Crystal, Case, Functional, Remark, Defect-induced initial-state O 1s binding-energy shift for one atom 3.2 Å from the defect center (higher-valued of 2 site types at that distance) [eV], Initial-state Si 2p XPS shift produced by the defect at a single atomic site 3.2 Å from its center [eV], Initial-state O 1s XPS shift produced by the defect at a single atomic site 3.3 Å from its center [eV], Initial-state O 1s XPS shift produced by the defect at a single atomic site 3.4 Å from its center [eV]
amorphous Al2O3 on amorphous SiO2, "O vacancy with added H (charge +3; 0.6 Å into the amorphous Al2O3 from the interface; nearest its centre are H at 0.0 Å, O at 1.0 Å and O at 1.4 Å) in a stack", PBEsol on HSE06 geometries, atoms' shifts narrowly missed their lab check; one small model of the interface; includes a wider rearrangement of the stack; atoms move off their sites; the passivant doesn't stay bonded at the defect, 2.09, 1.87, 3.50, 2.27